DFT results

compound; case; theory; remark; migration barrier of the pair of substitutional Se and a vacancy on Rh sites (along [-101]) [eV]; migration barrier of the pair of substitutional Se and a vacancy on Rh sites (along [1-21]) [eV]
Se diffusion along the coincidence interface of Rh(111) with Al-terminated α-Al2O3(0001); matched at 3:1 surface cells, rotated by 30°, Al2O3 strained by -2.2% and -2.2%; PBEsol; "the same calculation in r2SCAN missed its lab check; an idealized interface; the cell's two interfaces act on each other across the thin layer"; 1.53; 1.53